Simulation summary

monoclinic hafnium oxide, interstitial Cu, charge 0, spin 1/2, about C1 symmetry, nucleus: Hf with 7 O at 2.05 to 2.24 Å, 4.83 Å from the atom with the most spin by HSE06 (remark: hardly checked against measurements for such a metal; this charge is never the stable one; the orbital term is left out, and may be large; the isotropic part lacks core polarization) -> A$_{iso}$(¹⁷⁷Hf) 23.3 MHz, dipolar ¹⁷⁷Hf hyperfine coupling constant T (A∥ = a$_{iso}$ + 2T) -0.68 MHz